| Crystal | Space group | System | Method | Result |
|---|---|---|---|---|
| LiPt₄Au₂Cd | Pmmm | +2.4% biaxial strain in the (001) plane | LDA | longest distance from Pt to its first shell of neighbours 2.905 Å; strain normal to the (001) plane -3.438 % |
| TiPt₂NiSi₄ | Pm | -2% uniaxial strain along [010] | PBE | longest distance from Pt to its first shell of neighbours 2.956 Å; mean transverse strain 0.730 % |